First-principles data

PbFe5 (space group P4/mmm, tetragonal) / MS1 / net magnetic moment: 2.24 μB/atom